AlNi₄ in I4/m, #87, (001) face, d_slab = 7.1 Å
functional: DFT (LDA)
remark: doubtful: it includes the strain energy of another functional's geometry
surface energy per unit area: 2.8 J/m²

Hf5Te4 in I4/m, (101) surface, 14.1 Å film
functional: DFT-r2SCAN
surface energy per unit area: 1.2 J/m²